{"compound": "Si", "system": "In_Si-In_Si, charge -1, spin 1/2, about D3d symmetry, nucleus: Si with 4 Si at 2.33 to 2.36 Å, 3.92 Å from the atom with the most spin, mean of 12 alike", "method": "DD-PBE0 on HSE06 geometries", "integrated spin magnetization in the atom's Voronoi volume [electrons]": 0.001}